Computed values

Task: estimate the rVV10 result for Cr$_2$WS$_2$Se$_4$ in Cm.
Answer: atomic volume 19.7 A^3/atom

Task: estimate the LDA result for VMoGe$_4$ in Cmme.
Answer: atomic volume 14.2 A^3/atom

Q: What does PET-OMat-S (machine-learned potential) give for Ti$_{12}$Al$_6$CN$_5$ in P$\bar{3}$1m?
A: The atomic volume is 13.4 A^3/atom.

Q: What does r2SCAN give for CsRbIn$_2$Br$_4$ in C2?
A: The atomic volume is 40.6 A^3/atom.